2H-tungsten(IV) selenide, magnesium in an interstitial position by r2SCAN+rVV10 with HSE06 band edges (remark: a lower state may be missing; a charge may not be stable) -> E(+2/+1) - E_VBM 1.20 eV, E_CBM - E(+2/+1) 0.31 eV
4H-carborundum (P6_3mc), boron dopant on a silicon site, most stable geometry for each charge state by HSEsol (remark: not checked against measurements) -> acceptor ionization energy (0/−1) 0.26 eV, pressure coefficient of the (0/-1) transition level relative to the valence band maximum -10 meV/GPa, rate of change with pressure of E_C − E_T for the (0/-1) level 12 meV/GPa; vs experiment: SiC (4H, P63mc): defect level above the valence band 300 meV (for B, acceptor, shallowest level)
In on N's site in free-standing monolayer h-BN by r2SCAN+rVV10 (remark: such values missed their lab check) -> E(+1/0) - E_VBM 1.25 eV, (+1/0) charge transition level relative to the vacuum level -4.79 eV, acceptor ionization energy (0/−1) 4.22 eV, (0/-1) charge transition level relative to the vacuum level -1.82 eV
ZnInGaO4 (R3m), Re on In's site by DD-RSH-CAM (remark: spin-orbit coupling matters here, and is left out; less sure for a partly filled d or f shell; the host's gap may be too wide) -> E(+4/+3) - E_VBM 1.22 eV, E_CBM - E(+4/+3) 3.24 eV, E(+3/+2) - E_VBM 1.78 eV, E_CBM - E(+3/+2) 2.69 eV, E(+2/+1) - E_VBM 2.27 eV, E_CBM - E(+2/+1) 2.20 eV
monoclinic hafnium dioxide (P2_1/c), carbon dopant on an oxygen site complexed with hydrogen in an interstitial position, 4-coordinate O site, mean O–Hf bond length 2.20 Å, spin-only moments 1 μB (charge 0) and 0 μB (charge -1), charge 0 in a higher-lying local minimum by r2SCAN (remark: one charge is never the lowest (negative U); this method missed its lab check) -> acceptor ionization energy (0/−1) 1.91 eV, E_CBM - E(0/−1) 2.67 eV
Pt on S's site in free-standing monolayer 2H-MoS2 by dielectric-dependent range-separated hybrid r2SCAN (remark: a charge is only barely stable; such values missed their lab check) -> E(+1/0) - E_VBM 0.08 eV, donor ionization energy (+1/0) 2.68 eV, (+1/0) charge transition level relative to the vacuum level -6.58 eV
α-gallia, boron dopant on an oxygen site by HSE06 (remark: a lower state may be missing; the host's gap may be too narrow) -> E(+3/+1) - E_VBM 4.28 eV, E_CBM - E(+3/+1) 0.36 eV
beta-trisilicon tetranitride, beryllium dopant on a silicon site by r2SCAN with HSE06 band edges (remark: the host's gap may be too narrow) -> acceptor ionization energy (0/−1) 1.00 eV, E_CBM - E(0/−1) 4.77 eV, E(−1/−2) - E_VBM 1.76 eV, E_CBM - E(−1/−2) 4.01 eV
aluminium nitride (AlN), platinum dopant on an aluminum site by r2SCAN with HSE06 band edges (remark: spin-orbit coupling matters here, and is left out; less sure for a partly filled d or f shell; the host's gap may be too narrow) -> E(−1/−2) - E_VBM 3.72 eV, E_CBM - E(−1/−2) 1.88 eV
cubic diamond (carbon), potassium in an interstitial position by DD-RSH-CAM (remark: the carriers may be the host's own; a lower state may be missing; not converged with the cell's size; this method missed its lab check) -> E(+1/0) - E_VBM 2.89 eV, donor ionization energy (+1/0) 2.66 eV
ZrO2 (P42/nmc), K on Zr's site by HSE06 (remark: the host's gap may be too narrow) -> E(−1/−3) - E_VBM 1.85 eV, E_CBM - E(−1/−3) 3.89 eV
isolated iodine adatom on an unsupported 2H-WS2 monolayer by HSE06 (remark: such values missed their lab check) -> E(+1/0) - E_VBM 0.00 eV, donor ionization energy (+1/0) 2.36 eV, (+1/0) charge transition level relative to the vacuum level -6.12 eV, acceptor ionization energy (0/−1) 1.67 eV, E_CBM - E(0/−1) 0.69 eV, (0/-1) charge transition level relative to the vacuum level -4.44 eV